Computed values

formula	case	theory	remark	magnitude of the static lattice energy (vibrations neglected) [kJ/mol]	latent heat of sublimation at 298 K, estimated by subtracting 2RT from the static energy [kJ/mol]	van der Waals (D4) contribution to the static-lattice sublimation energy [kJ/mol]
solid Ru(C10H14)(acac)2 (C10H14 has SMILES CC1=CCC2C=CCC1C2)	molecular crystal, space group P21/c, 4 formula units per primitive cell	PBE0-D4//rev-vdW-DF2	the same calculation in rev-vdW-DF2 missed its lab check on differences between like compounds	113.3	108.3	132.6